DFT results

the aqueous equilibrium C7H6N2 ⇌ C7H5N2⁻ + H⁺, ligand, in any protonation state: benzimidazole; LC-ωPBE-D3(BJ)/SMD//B3LYP-D4 with no outer waters and a literature proton hydration energy (remark: the same calculation in ωB97M-V/SMD missed its lab check; the method's mean absolute error on like measurements is 3.8 log units); ionisation constant pKa at 25 °C 19.1
the aqueous equilibrium [Ru(C2H3N3)(H2O)5]²⁺ ⇌ [Ru(C2H2N3)(H2O)5]⁺ + H⁺, ligand, in any protonation state: 1,2,4-triazole; r2SCAN-D4/SMD//B3LYP-D4 with 12 explicit outer waters (remark: the same calculation in ωB97M-V/SMD missed its lab check; the method's mean absolute error on like measurements is 2.6 log units); ionisation constant pKa at 25 °C 3.5
the aqueous equilibrium [Cr(C2H3N3)(H2O)5]³⁺ ⇌ [Cr(C2H3N3)(OH)(H2O)4]²⁺ + H⁺, ligand, in any protonation state: 1,2,4-triazole; r2SCAN-D4/SMD//B3LYP-D4 with 12 explicit outer waters (remark: the same calculation in ωB97M-V/SMD missed its lab check; the method's mean absolute error on like measurements is 2.6 log units); ionisation constant pKa at 25 °C 4.1
aqueous-phase deprotonation [Fe(C2H3N3)(H2O)5]³⁺ → [Fe(C2H3N3)(OH)(H2O)4]²⁺ + H⁺, ligand, in any protonation state: 1,2,4-triazole; r2SCAN-D4/SMD//B3LYP-D4 with 12 explicit outer waters (remark: the same calculation in ωB97M-V/SMD missed its lab check; the method's mean absolute error on like measurements is 2.6 log units); ionisation constant pKa at 25 °C 0.0
dissociation of aqueous [Cd(NH2OH)(H2O)5]²⁺ into [Cd(NH2OH)(OH)(H2O)4]⁺ and H⁺, ligand, in any protonation state: hydroxylamine; ωB97M-V/SMD//B3LYP-D4 with 12 explicit outer waters (remark: this method missed its lab check; the method's mean absolute error on like measurements is 1.6 log units); ionisation constant pKa at 25 °C 8.3; standard reaction Gibbs energy at 25 °C 47.1 kJ/mol
H⁺ release from aqueous [CoF(H2O)5]⁺ to form dissolved [CoF(OH)(H2O)4]; ωB97M-V/SMD//B3LYP-D4 with no outer waters and a literature proton hydration energy (remark: this method missed its lab check; the method's mean absolute error on like measurements is 4.1 log units); ionisation constant pKa at 25 °C 10.7; standard reaction Gibbs energy at 25 °C 61.3 kJ/mol
deprotonation of C3H11N2⁺ to C3H10N2 and H⁺ in aqueous solution, ligand, in any protonation state: 1,3-diaminopropane; ωB97M-V/C-PCM//B3LYP-D4 with no outer waters and a literature proton hydration energy (remark: the same calculation in ωB97M-V/SMD missed its lab check); ionisation constant pKa at 25 °C 9.3
the aqueous equilibrium [NbO(OH)3(H2O)2] ⇌ [NbO(OH)4(H2O)]⁻ + H⁺; PBE0-D3(BJ)/SMD//B3LYP-D4 with 12 explicit outer waters (remark: the same calculation in ωB97M-V/SMD missed its lab check; the method's mean absolute error on like measurements is 2.2 log units); ionisation constant pKa at 25 °C 5.0
aqueous-phase deprotonation step [Zr(C3H2O4)(OH)2(H2O)3] → [Zr(C3H2O4)(OH)3(H2O)]⁻ + H2O + H⁺, ligand, in any protonation state: malonate; ωB97M-V/SMD//B3LYP-D4 with no outer waters and a literature proton hydration energy (remark: this method missed its lab check; the method's mean absolute error on like measurements is 4.1 log units); ionisation constant pKa at 25 °C 0.9; standard reaction Gibbs energy at 25 °C 5.2 kJ/mol
loss of H⁺ from the neutral complex [WO(C2O4)(OH)2(H2O)] to give [WO2(C2O4)(OH)(H2O)]⁻ in water, ligand, in any protonation state: oxalate; ωB97M-V/SMD//B3LYP-D4 with no outer waters and a literature proton hydration energy (remark: this method missed its lab check; the method's mean absolute error on like measurements is 4.1 log units); ionisation constant pKa at 25 °C -6.4; standard reaction Gibbs energy at 25 °C -36.8 kJ/mol
aqueous equilibrium [VOF3(OH)(H2O)]⁻ ⇌ [VO2F3]²⁻ + H2O + H⁺; PBE0-D3(BJ)/SMD//B3LYP-D4 with 12 explicit outer waters (remark: the same calculation in ωB97M-V/SMD missed its lab check; the method's mean absolute error on like measurements is 2.2 log units); ionisation constant pKa at 25 °C -0.8
the aqueous equilibrium [VO2F2]⁻ + H2O ⇌ [VO2F2(OH)]²⁻ + H⁺; r2SCAN-D4/SMD//B3LYP-D4 with no outer waters and a literature proton hydration energy (remark: the same calculation in ωB97M-V/SMD missed its lab check; the method's mean absolute error on like measurements is 4.0 log units); ionisation constant pKa at 25 °C 15.4
dissociation of aqueous [Ni(NH3)3(H2O)3]²⁺ into [Ni(NH3)3(OH)(H2O)2]⁺ and H⁺; LC-ωPBE-D3(BJ)/SMD//B3LYP-D4 with no outer waters and a literature proton hydration energy (remark: the same calculation in ωB97M-V/SMD missed its lab check; the method's mean absolute error on like measurements is 4.1 log units); ionisation constant pKa at 25 °C 15.2
the aqueous equilibrium [NbO(OH)(H2O)4]²⁺ ⇌ [NbO(OH)2(H2O)3]⁺ + H⁺; r2SCAN-D4/SMD//B3LYP-D4 with no outer waters and a literature proton hydration energy (remark: the same calculation in ωB97M-V/SMD missed its lab check; the method's mean absolute error on like measurements is 4.0 log units); ionisation constant pKa at 25 °C -9.4
[Ni(C2HO4)(H2O)5]⁺ = [Ni(C2O4)(H2O)4] + H2O + H⁺ (aqueous), ligand, in any protonation state: oxalate; r2SCAN-D4/SMD//B3LYP-D4 with no outer waters and a literature proton hydration energy (remark: the same calculation in ωB97M-V/SMD missed its lab check; the method's mean absolute error on like measurements is 4.0 log units); ionisation constant pKa at 25 °C -1.3
the aqueous equilibrium [Ir(OH)2(H2O)4]²⁺ ⇌ [Ir(OH)3(H2O)3]⁺ + H⁺; r2SCAN-D4/SMD//B3LYP-D4 with no outer waters and a literature proton hydration energy (remark: the same calculation in ωB97M-V/SMD missed its lab check; the method's mean absolute error on like measurements is 4.0 log units); ionisation constant pKa at 25 °C -3.0
reaction [CrO2(O2)(OH)]⁻(aq) ⇌ [CrO3(O2)]²⁻(aq) + H⁺(aq), ligand, in any protonation state: peroxide; PBE0-D3(BJ)/SMD//B3LYP-D4 with 12 explicit outer waters (remark: the same calculation in ωB97M-V/SMD missed its lab check; the method's mean absolute error on like measurements is 2.2 log units); ionisation constant pKa at 25 °C 8.9
reaction [Si(H2SiO4)(OH)3]⁻(aq) ⇌ [SiO(H2SiO4)(OH)2]²⁻(aq) + H⁺(aq), ligand, in any protonation state: silicate; PBE0-D3(BJ)/SMD//B3LYP-D4 with 12 explicit outer waters (remark: the same calculation in ωB97M-V/SMD missed its lab check; the method's mean absolute error on like measurements is 2.2 log units); ionisation constant pKa at 25 °C 11.6
the aqueous equilibrium [SiF(OH)3] + H2O ⇌ [SiF(OH)4]⁻ + H⁺; ωB97M-V/SMD//B3LYP-D4 with 12 explicit outer waters plus a DLPNO-CCSD(T) correction found without them (remark: the same calculation in ωB97M-V/SMD missed its lab check; the method's mean absolute error on like measurements is 1.9 log units); ionisation constant pKa at 25 °C 8.8
solution-phase equilibrium [TiO(C2H2O4)(H2O)4]²⁺ ⇌ [Ti(C2O4)(OH)(H2O)3]⁺ + H⁺ + H2O (solvent: water), ligand, in any protonation state: oxalate; r2SCAN-D4/SMD//B3LYP-D4 with no outer waters and a literature proton hydration energy (remark: the same calculation in ωB97M-V/SMD missed its lab check; the method's mean absolute error on like measurements is 4.0 log units); ionisation constant pKa at 25 °C -13.9
loss of H⁺ from the neutral complex [GeF(OH)3(H2O)] to give [GeF(OH)4]⁻ in water; ωB97M-V/SMD//B3LYP-D4 with no outer waters and a literature proton hydration energy (remark: this method missed its lab check; the method's mean absolute error on like measurements is 4.1 log units); ionisation constant pKa at 25 °C 2.8; standard reaction Gibbs energy at 25 °C 16.0 kJ/mol
aqueous equilibrium [Cu(C2H5O7P2)(H2O)4]⁻ ⇌ [Cu(C2H5O7P2)(OH)(H2O)2]²⁻ + H2O + H⁺, ligand, in any protonation state: 1-hydroxyethane-1,1-diphosphonate; LC-ωPBE-D3(BJ)/SMD//B3LYP-D4 with no outer waters and a literature proton hydration energy (remark: the same calculation in ωB97M-V/SMD missed its lab check; the method's mean absolute error on like measurements is 4.1 log units); ionisation constant pKa at 25 °C 5.4
aqueous equilibrium [Zn(C4H5O6)(H2O)4]⁺ + H2O ⇌ [Zn(C4H4O6)(H2O)5] + H⁺, ligand, in any protonation state: L-tartrate; r2SCAN-D4/SMD//B3LYP-D4 with no outer waters and a literature proton hydration energy (remark: the same calculation in ωB97M-V/SMD missed its lab check; the method's mean absolute error on like measurements is 4.0 log units); ionisation constant pKa at 25 °C 0.5
the aqueous equilibrium [CeO(H2O)6]²⁺ ⇌ [Ce(OH)3(H2O)4]⁺ + H⁺; r2SCAN-D4/SMD//B3LYP-D4 with no outer waters and a literature proton hydration energy (remark: the same calculation in ωB97M-V/SMD missed its lab check; the method's mean absolute error on like measurements is 4.0 log units); ionisation constant pKa at 25 °C 2.8
ionic dissociation of C2H4N4 in liquid H2O yielding C2H3N4⁻ + H⁺, ligand, in any protonation state: 3-amino-1,2,4-triazole; ωB97M-V/C-PCM//B3LYP-D4 with no outer waters and a literature proton hydration energy (remark: the same calculation in ωB97M-V/SMD missed its lab check); ionisation constant pKa at 25 °C 14.4
H⁺ release on reaction of aqueous [GeCl3(OH)2]⁻ with H2O to form [GeCl3(OH)3]²⁻; r2SCAN-D4/SMD//B3LYP-D4 with 12 explicit outer waters (remark: the same calculation in ωB97M-V/SMD missed its lab check; the method's mean absolute error on like measurements is 2.6 log units); ionisation constant pKa at 25 °C 4.5
solution-phase equilibrium [Cu(C2H7NO)(H2O)4]²⁺ ⇌ [Cu(C2H7NO)(OH)(H2O)2]⁺ + H⁺ + H2O (solvent: water), ligand, in any protonation state: ethanolamine; r2SCAN-D4/SMD//B3LYP-D4 with no outer waters and a literature proton hydration energy (remark: the same calculation in ωB97M-V/SMD missed its lab check; the method's mean absolute error on like measurements is 4.0 log units); ionisation constant pKa at 25 °C 5.9
addition of H2O to aqueous [Ge(C4H4O6)(OH)2(H2O)] with loss of H⁺ to form [Ge(C4H4O6)(OH)3(H2O)]⁻, ligand, in any protonation state: L-tartrate; r2SCAN-D4/SMD//B3LYP-D4 with 12 explicit outer waters (remark: the same calculation in ωB97M-V/SMD missed its lab check; the method's mean absolute error on like measurements is 2.6 log units); ionisation constant pKa at 25 °C -1.4
H⁺ release from aqueous [Ni(OH)(H2O)5]⁺ to form dissolved [Ni(OH)2(H2O)4]; ωB97M-V/SMD//B3LYP-D4 with no outer waters and a literature proton hydration energy (remark: this method missed its lab check; the method's mean absolute error on like measurements is 4.1 log units); ionisation constant pKa at 25 °C 13.4; standard reaction Gibbs energy at 25 °C 76.7 kJ/mol
reaction [MoO2(C6H6O7)(OH)]⁻(aq) ⇌ [MoO2(C6H5O7)(OH)]²⁻(aq) + H⁺(aq), ligand, in any protonation state: citrate; PBE0-D3(BJ)/SMD//B3LYP-D4 with 12 explicit outer waters (remark: the same calculation in ωB97M-V/SMD missed its lab check; the method's mean absolute error on like measurements is 2.2 log units); ionisation constant pKa at 25 °C 4.0
the aqueous equilibrium [Pd(OH)2(H2O)4]²⁺ ⇌ [Pd(OH)3(H2O)3]⁺ + H⁺; ωB97M-V/SMD//B3LYP-D4 with no outer waters and a literature proton hydration energy (remark: this method missed its lab check; the method's mean absolute error on like measurements is 4.1 log units); ionisation constant pKa at 25 °C -10.0; standard reaction Gibbs energy at 25 °C -56.8 kJ/mol
[CaCl(H2O)6]⁺ = [CaCl(OH)(H2O)4] + H2O + H⁺ (aqueous); r2SCAN-D4/SMD//B3LYP-D4 with 12 explicit outer waters (remark: the same calculation in ωB97M-V/SMD missed its lab check; the method's mean absolute error on like measurements is 2.6 log units; a species may have a lower form); ionisation constant pKa at 25 °C 9.8